Computed values

At the MACE-MPA-0 (machine-learned potential) level, SrLuZn2Si2 in P-3m1 shows an enthalpy of formation of -0.49 eV atom⁻¹.
At the MACE-MPA-0+D3(BJ) (machine-learned potential) level, BiAlSe3 in R3m shows an enthalpy of formation of -0.60 eV atom⁻¹.
According to LDA, Mg6LaZr in P4/mmm has an enthalpy of formation of 0.01 eV atom⁻¹.
According to PBEsol, WB4 in P63/mmc has an enthalpy of formation of -0.27 eV atom⁻¹.
According to HSE06, CaZnF5 in C2/c has an enthalpy of formation of -2.60 eV atom⁻¹.
At the SevenNet-0 (machine-learned potential) level, LuTaS4 in C2/c shows an enthalpy of formation of -1.29 eV atom⁻¹.
According to AM05, In4Cu4BiSb3 in P-43m has an enthalpy of formation of 0.05 eV atom⁻¹.
At the r²SCAN level, Ga2SeTeS in Cc shows an enthalpy of formation of -0.62 eV atom⁻¹.
According to SevenNet-l3i5 (machine-learned potential), Ti3Ir2CoAl3 in P-62m has an enthalpy of formation of -0.84 eV atom⁻¹.
At the PBEsol level, Si3Ge4 in R-3m shows an enthalpy of formation of 0.02 eV atom⁻¹.
At the BEEF-vdW level, GaBiS2 in P2/c shows an enthalpy of formation of -0.46 eV atom⁻¹.
At the HSE06 level, Na2BiOF5 in I4mm shows an enthalpy of formation of -2.03 eV atom⁻¹.